Simulation summary

Calculations on barium tetrafluorostannate in No. 129 with PBE+D3(BJ) yield a computed smallest direct gap of 3.567 eV.

With DFT (PBEsol), we obtain for Al₅As₃Sb₂ in No. 8 a volume of 25 Å³/atom.

With r2SCAN meta-GGA, we obtain for a neutral Pb vacancy (3-fold site) in Pb3SnTi2O9 in P1 (45-atom cell) a mean outward shift of the defect site's first shell of neighbours of 0.140 Å and a largest shift of a host atom of 0.472 Å.

Calculations on the orthorhombic perovskite magnesium metagermanate(001) surface (9.9-Å-thick slab) with DFT (PBEsol) yield an electron affinity of 4.8 eV.

Calculations on the InGa₃As₃Sb(010) surface in No. 8 (10.4-Å-thick slab) with WC yield a computed band gap of 0.6 eV.

With DFT (PBEsol), we obtain for MgZn in No. 51 a volume of 17 Å³/atom.

With PET-OMat-S (machine-learned potential), we obtain for the neutral Se vacancy (VSe) in B₂CSe in No. 160 (28-atom supercell, referenced to the pure elements) a formation energy of 0.6 eV.

Calculations on a neutral Cd interstitial (Cdᵢ) in CdZnO₂ in No. 156 (36-atom supercell, referenced to the pure elements) with PET-OMAD-S (machine-learned potential) yield a formation energy of 2.0 eV.